Computed values

With DFT (r2SCAN), we obtain for YNbNi2Sn2 [R3m] an incompressibility of 113 GPa.